DFT results

L12 Pt3Pb(111) (No. 221) by PET-MAD -> transition-state energy for splitting H2S by a learned potential, which relaxed the structures -0.63 eV, adsorption energy of whole H2S by a learned potential, which relaxed the structures -0.66 eV, energy of H2S's fragments side by side by a learned potential, which relaxed the structures -0.98 eV